Calculated properties

Within HSEsol, MnHf3Sc3Te2 in P-62m, No. 189 is found to have a computed band gap of 0.0 eV.

Within HSE12, RuCo2Al3 in P4/mmm is found to have a computed band gap of 0.0 eV.

A Si(Ga) center in GaPt3O8 in R-3m, No. 166 (site fraction 1/4) was studied in r2SCAN+D3(BJ), where its lattice constant a equals 6.106 Å, its lattice constant c equals 12.93 Å, its mean distance from the doped site to its 6 nearest neighbours equals 1.830 Å and its change in volume per atom equals -0.799 %.

A thin film exposing the (10-10) face of Bi2La3Se (film thickness ~12 Å, plane indexed on the ordered lattice, Sb replacing the outermost Bi atoms) was studied in DFT (LDA), where its work function equals 3.3 eV.